Simulation summary

## Ni2LaSi2 [#139]
OFR2 results
mean density of states in a window of roughly ±0.4 eV centred on E_F: 0.796 states/eV per atom

## GaAlIr4Zr2Y2 [#21]
r2SCAN+rVV10 results
mean density of states in a window of roughly ±0.4 eV centred on E_F: 0.655 states/eV per atom

## Nb2AlC [Cm]
DFT (LDA) results
mean density of states in a window of roughly ±0.4 eV centred on E_F: 0.355 states/eV per atom

## AgPtPd3Sr [#160]
r2SCAN+SOC results
mean density of states in a window of roughly ±0.4 eV centred on E_F: 0.577 states/eV per atom
SrPd4Ag–SrPt4Ag mixing energy (F-43m endmembers as reference): -1.201 meV/atom

## MgSrBa2O [#123]
DFT-r2SCAN results
mean density of states in a window of roughly ±0.4 eV centred on E_F: 0.748 states/eV per atom
maximum phonon frequency at Γ (simulation cell): 211.2 cm-1

## TiMo2Ni9 [Fmmm]
DFT-PBEsol results
mean density of states in a window of roughly ±0.4 eV centred on E_F: 0.685 states/eV per atom
Voigt–Reuss–Hill shear modulus: 107.2 GPa
VRH-averaged elastic modulus E: 280.5 GPa
Poisson's ratio (Voigt–Reuss–Hill average): 0.308
speed of sound (longitudinal, polycrystalline): 6.442 km s⁻¹
polycrystalline transverse sound velocity: 3.391 km s⁻¹

## CdGe2 [#166]
DFT (LDA) results
mean density of states in a window of roughly ±0.4 eV centred on E_F: 0.321 states/eV per atom
maximum phonon frequency at Γ (simulation cell): 217.9 cm-1

## AuIrHf4 [#123]
DFT-r2SCAN results
mean density of states in a window of roughly ±0.4 eV centred on E_F: 0.525 states/eV per atom

## GaIn2Ni3Co3Hf3 [#44]
DFT-PBEsol results
mean density of states in a window of roughly ±0.4 eV centred on E_F: 0.792 states/eV per atom
spin polarization near the Fermi level: -2.66 %
largest single-site spin moment (m_max): 0.391 μB
HfCoNiIn–HfCoNiGa mixing energy (F-43m endmembers as reference): 4.578 meV/atom

## Zr2LuY3P6 [#38]
rev-vdW-DF2 results
mean density of states in a window of roughly ±0.4 eV centred on E_F: 0.277 states/eV per atom

## Al3CuNi2 [#10]
LDA (VWN) results
mean density of states in a window of roughly ±0.4 eV centred on E_F: 0.303 states/eV per atom

## Cu4W [#12]
DFT-HSE06 results
mean density of states in a window of roughly ±0.4 eV centred on E_F: 0.354 states/eV per atom